Calculated properties

Formula & Space group & Case & Method & Remark & Result \\
\hline
Cr3Si & Pm-3n & -2.4% biaxial strain in the (110) plane & HSE06 & without LO-TO splitting & ω_max(Γ) 482 cm^-1 \\
monoclinic Sr2H4SeS3 & Cm & -1% uniaxial strain along [001] & r²SCAN+D3(BJ) & without LO-TO splitting & ω_max(Γ) 2684 cm^-1 \\
hexagonal ScHfC2 & P6_3/mmc & - & r²SCAN+rVV10 & - & formation energy from the elements -0.75 eV/atom \\
tetragonal MnAlSn & I4mm & - & HISS & - & compression modulus 148 GPa \\